DFT results

Formula & Space group & Case & Method & Average nearest-neighbor distance around Hg (CN = 4) [angstrom] \\
\hline
CdHgS₂ & Pmc2₁, No. 26 & 1/1 SL & r2SCAN meta-GGA & 2.571 \\